Simulation summary

NbMn₂C₂ in R3̄m, double counting: fixed, bands: pbesol, kelvin: 600 by PBEsol+DMFT at 600 K with a fixed double counting, paramagnetic → DMFT-calculated electronic gap of the paramagnet 0.0 eV, largest PM-state long-lived site magnetic moment along one axis calculated with DMFT 1.86 μ_B, largest unscreened (instantaneous) local moment along one axis within DMFT 2.60 μ_B
Nb₈Tc₂O₂₅ in I4̄, double counting: fixed, bands: pbesol, kelvin: 600 by PBEsol+DMFT at 600 K with a fixed double counting, paramagnetic → DMFT-calculated electronic gap of the paramagnet 0.0 eV, largest PM-state long-lived site magnetic moment along one axis calculated with DMFT 1.54 μ_B, largest unscreened (instantaneous) local moment along one axis within DMFT 2.15 μ_B
Co2Rh in Pnma, double counting: fixed, bands: r2scan, kelvin: 600 by r2SCAN+DMFT at 600 K with a fixed double counting, paramagnetic → DMFT-calculated electronic gap of the paramagnet 0.0 eV
CoPd₅Si₂ in P1̄ by r2SCAN+DMFT at 600 K with a fixed double counting, paramagnetic → DMFT-calculated electronic gap of the paramagnet 0.0 eV, largest unscreened (instantaneous) local moment along one axis within DMFT 1.52 μ_B, largest PM-state long-lived site magnetic moment along one axis calculated with DMFT 0.79 μ_B
MnRu₇Si₈ in R3, double counting: fixed, bands: pbesol, kelvin: 600 by PBEsol+DMFT at 600 K with a fixed double counting, paramagnetic → DMFT-calculated electronic gap of the paramagnet 0.0 eV, long-time local moment from DMFT 2.76 μ_B, equal-time local moment from DMFT 3.09 μ_B
Fe₁₃Co₂Rh₅ in I4/mmm, double counting: fixed, bands: r2scan, kelvin: 600 by r2SCAN+DMFT at 600 K with a fixed double counting, paramagnetic → DMFT-calculated electronic gap of the paramagnet 0.0 eV, largest PM-state long-lived site magnetic moment along one axis calculated with DMFT 2.52 μ_B, largest unscreened (instantaneous) local moment along one axis within DMFT 2.76 μ_B
Fe₃In in Pm3̄m by PBEsol+DMFT at 600 K with a fixed double counting, paramagnetic → DMFT-calculated electronic gap of the paramagnet 0.0 eV, largest unscreened (instantaneous) local moment along one axis within DMFT 2.48 μ_B, largest PM-state long-lived site magnetic moment along one axis calculated with DMFT 2.08 μ_B
MnPd₄Te in I4/mmm, double counting: fixed, bands: r2scan, kelvin: 600 by r2SCAN+DMFT at 600 K with a fixed double counting, paramagnetic → DMFT-calculated electronic gap of the paramagnet 0.0 eV, largest PM-state long-lived site magnetic moment along one axis calculated with DMFT 4.10 μ_B, largest unscreened (instantaneous) local moment along one axis within DMFT 4.18 μ_B